Simulation summary

triclinic AcAg₂HgF₈ in P1̄ | r²SCAN | modulus of the Ag atomic spin moment with SO coupling 0.32 Bohr magnetons | total spin magnetic moment with spin-orbit coupling 0.98 μB per formula unit
trigonal SrVTeO₆ in P312 | r²SCAN | modulus of the V atomic spin moment with SO coupling 0.77 Bohr magnetons
HfZrNi2Ge4 in P4mm | r²SCAN | modulus of the Ni atomic spin moment with SO coupling 0.42 Bohr magnetons | total spin magnetic moment with spin-orbit coupling 0.93 μB per formula unit
tetragonal CrIrAl₅ in P4/mmm | r²SCAN | modulus of the Cr atomic spin moment with SO coupling 3.26 Bohr magnetons | total spin magnetic moment with spin-orbit coupling 3.27 μB per formula unit